compound; symmetry; method; result
cubic MgHfAuZn; No. 216; r²SCAN; "density 10.88 g/cm³; mean distance to the nearest neighbour 2.846 Å; lattice constant a 6.573 Å; mean distance from the Hf site to its 8 nearest neighbours 2.846 Å"
tetragonal Nb2MoZn; No. 123; r²SCAN; "density 8.787 g/cm³; mean distance to the nearest neighbour 2.771 Å; lattice constant a 3.282 Å; lattice constant c 6.092 Å; mean distance from the Zn site to its 14 nearest neighbours 2.964 Å"
Sn3PtO8; Immm; r²SCAN; "density 7.924 g/cm³; mean distance to the nearest neighbour 2.031 Å; lattice constant a 6.421 Å; lattice constant b 6.645 Å; lattice constant c 6.672 Å; mean distance from Pt to its 6 nearest neighbours 2.028 Å"
CsRbPdH4; P-4n2; r²SCAN; "density 3.402 g/cm³; mean distance to the nearest neighbour 2.056 Å; lattice constant a 6.055 Å; lattice constant c 8.756 Å; mean distance from Cs to its 8 nearest neighbours 3.088 Å; mean distance from Rb to its 8 nearest neighbours 3.088 Å"
tetragonal NbCoPdSi2; No. 119; r²SCAN; "density 7.480 g/cm³; mean distance to the nearest neighbour 2.416 Å; lattice constant a 3.717 Å; lattice constant c 10.11 Å; mean distance from the Pd site to its 4 nearest neighbours 2.315 Å"
orthorhombic CdMg2STe2; No. 21; r²SCAN; "density 4.585 g/cm³; mean distance to the nearest neighbour 2.698 Å; lattice constant a 4.437 Å; lattice constant b 7.207 Å; lattice constant c 10.15 Å; mean distance from the Mg site to its 4 nearest neighbours 2.696 Å"
rhombohedral Hg3Zn2S5; No. 160; PBEsol; "density 6.510 g/cm³; mean distance to the nearest neighbour 2.415 Å; lattice constant a 3.986 Å; lattice constant c 49.65 Å; mean distance from the S site to its 4 nearest neighbours 2.459 Å"
Zr3TiS8; R-3m; r²SCAN; "density 3.505 g/cm³; mean distance to the nearest neighbour 2.501 Å; lattice constant a 7.377 Å; lattice constant c 17.43 Å; mean distance from Ti to its 6 nearest neighbours 2.456 Å; mean distance from Zr to its 6 nearest neighbours 2.564 Å"